Simulation summary

CrW2O6 (P3) | r²SCAN+U | NV (300 K): 2.4e+20 cm^-3 | E(VB) − E(VB−1) in the spin channel of the valence-band maximum: 0.09 eV | energy separation between the spin-up and spin-down valence-band maxima: 2.61 eV
Ba7La (No. 225) | DFT (r2SCAN) | compression modulus: 9 GPa